formula; space group; theory; volume [Å³ per atom]
ordered Cs2CdSn0.5Si0.5; #38; PET-OMat-S (machine-learned potential); 45
CaPdBi; #216; PET-OMAD-S (machine-learned potential); 25